Computed values

At the PBE+U level, hexagonal AlGd3Sn3Zr2 [P6_3/mcm, No. 193] shows a highest spin magnetic moment among all atomic sites of 7.000 μB.

At the mBEEF level, tetragonal Gd2MoO6 [I-42m, No. 121] (at 16 gigapascals) shows a highest spin magnetic moment among all atomic sites of 6.820 μB.

According to hybrid DFT (HSE06), tetragonal AuSb2U [P4/nmm, No. 129] ((001)-plane biaxial strain: +3%, cell clamped out of plane) (remark: doubtful: the result may have an error that comes from the set-up or the analysis) has a highest spin magnetic moment among all atomic sites of 2.326 μB.

According to rev-vdW-DF2, trigonal Mn2NiO8 [P-3, No. 147] (up-up-down spin configuration) has a highest spin magnetic moment among all atomic sites of 1.121 μB and an energy relative to the FM-initialized state of -8.674 meV per Ni atom.

At the PBEsol+SOC level, cubic CrCs2F6K [Fm-3m, No. 225] shows a highest spin magnetic moment among all atomic sites of 2.793 μB and a magnitude of the largest atomic orbital magnetic moment of 0.035 μB.

According to mBEEF, Rb3MnO4 [I-42m] has a highest spin magnetic moment among all atomic sites of 1.686 μB.

At the SOGGA level, trigonal Br6KV2 [P-31m, No. 162] (magnetic moments reversed on every other (11-20) plane) shows a highest spin magnetic moment among all atomic sites of 2.252 μB.

At the mBEEF level, orthorhombic BaMn2NP [Cmcm, No. 63] (at 7.5 gigapascals) (remark: not the ground state; doubtful: the result may owe much to the strain of another method's geometry) shows a highest spin magnetic moment among all atomic sites of 2.235 μB.

At the PBEsol+SOC level, monoclinic Cr3CsK2Te6 [C2/m, No. 12] (magnetic moments reversed on every other (100) plane) shows a highest spin magnetic moment among all atomic sites of 3.045 μB and a magnitude of the largest atomic orbital magnetic moment of 0.039 μB.

According to PBEsol+SOC, rhombohedral Cl6FeIn2Pb [R-3, No. 148] has a highest spin magnetic moment among all atomic sites of 3.447 μB and a magnitude of the largest atomic orbital magnetic moment of 0.259 μB.

According to HSE06+D3(BJ), monoclinic PtSe6SnV [Cm, No. 8] (magnetic moments reversed on every other (001) plane) has a highest spin magnetic moment among all atomic sites of 1.865 μB.

According to HLE16, monoclinic CrI3Rb [C2/m, No. 12] (FM) has a highest spin magnetic moment among all atomic sites of 4.126 μB.